Calculated properties

SnMg4SiO8 (I-4)
functional: MACE-MPA-0 (machine-learned potential)
Hill shear modulus: 35.61 GPa
modulus of elasticity (Hill average): 95.73 GPa
C11: 126.8 GPa
C12: 93.63 GPa
C13: 84.06 GPa
C33: 144.4 GPa